Hf<sub>6</sub>IrSn<sub>2</sub> (P-62m, hexagonal)
functional: r²SCAN
electric field gradient V<sub>zz</sub> at Ir: 46.6 ×10²¹ V/m²
EFG asymmetry parameter η at the Ir site: 0.00
Ir NQCC (absolute value): 919 MHz
highest ν<sub>NQR</sub>(Ir): 459 MHz

MgPtCuAu (Pmmm)
functional: r²SCAN
electric field gradient V<sub>zz</sub> at Au: 21.9 ×10²¹ V/m²
EFG asymmetry parameter η at the Au site: 0.45

Zn<sub>2</sub>AuInS<sub>4</sub> (I-42m, tetragonal)
functional: r²SCAN
electric field gradient V<sub>zz</sub> at Au: -2.67 ×10²¹ V/m²
EFG asymmetry parameter η at the Au site: 0.00

Zr<sub>2</sub>Ti<sub>3</sub>Ir (R-3m, rhombohedral)
functional: r²SCAN
electric field gradient V<sub>zz</sub> at Ir: 25.1 ×10²¹ V/m²
EFG asymmetry parameter η at the Ir site: 0.00
Ir NQCC (absolute value): 494 MHz
highest ν<sub>NQR</sub>(Ir): 247 MHz

Cs<sub>2</sub>Hg<sub>2</sub>SnI<sub>4</sub> (I4/mmm, tetragonal)
functional: r2SCAN+rVV10
electric field gradient V<sub>zz</sub> at Hg: -13.6 ×10²¹ V/m²
EFG asymmetry parameter η at the Hg site: 0.00

Cr<sub>5</sub>Rh<sub>6</sub>Ir (Immm, orthorhombic)
functional: r²SCAN
electric field gradient V<sub>zz</sub> at Ir: -5.47 ×10²¹ V/m²
EFG asymmetry parameter η at the Ir site: 0.86
Ir NQCC (absolute value): 108 MHz
highest ν<sub>NQR</sub>(Ir): 60.3 MHz

V<sub>4</sub>PtGa (Cmc2<sub>1</sub>, orthorhombic)
functional: r²SCAN
electric field gradient V<sub>zz</sub> at Pt: 22.9 ×10²¹ V/m²
EFG asymmetry parameter η at the Pt site: 0.85

HfZr3C2 (P-3m1)
functional: r²SCAN
electric field gradient V<sub>zz</sub> at Hf: 1.76 ×10²¹ V/m²
Hf NQCC (absolute value): 144 MHz
highest ν<sub>NQR</sub>(Hf): 30.8 MHz
electric field gradient V<sub>zz</sub> at Zr: 1.48 ×10²¹ V/m²
EFG asymmetry parameter η at the Zr site: 0.65
Zr NQCC (absolute value): 6.31 MHz